According to r²SCAN, the (100) MgPb4S4Se surface (space group Imm2, orthorhombic) (4.1 Å film) has a VBM depth below vacuum of 4.95 eV.
At the GGA-PBEsol level, the (001) surface of BaIrP (space group Cmce) (7.7 Å film) shows a VBM depth below vacuum of 3.98 eV.
According to r2SCAN+SOC, the (010) InGa3PSb3 surface (space group P1, triclinic) (10.7 Å film) has a VBM depth below vacuum of 4.78 eV.
According to r²SCAN, the (010) surface of GeO2 (space group Cc) (4.5 Å film) has a VBM depth below vacuum of 8.65 eV.
At the BEEF-vdW level, the (110) BaSn2Te3 surface (space group Pmc21, orthorhombic) (12.3 Å film) shows a VBM depth below vacuum of 4.96 eV.
According to GGA-PBEsol, the (100) stannite Ag2CdGeSe4 surface (11.7 Å film) has a VBM depth below vacuum of 5.87 eV.
At the r²SCAN level, the (010) NaSO2Br surface (space group P21/m, monoclinic) (5.5 Å film) shows a VBM depth below vacuum of 6.83 eV.
According to r²SCAN, the (100) BaCoTe2O8 surface (space group C2/m, monoclinic) (12.7 Å film) has a VBM depth below vacuum of 5.22 eV.